α-cristobalite SiO2(101) with 4.9 single silanols per nm², band of the Si-O stretch of OH bonded to Ru and Si (mixed with the bend of CH bonded to two C and Ru; one mode per cell) at the reacting site before the step O-Ru(C5H5)* + H2O + H2O → O-Ru(OH)* + CpH + H2O (earlier: RuCp2 binds at O-H and loses Cp as CpH), 1.6 nm² cell | PBEsol (remark: such values missed their lab check in r2SCAN+rVV10) | harmonic wavenumber: 838 cm-1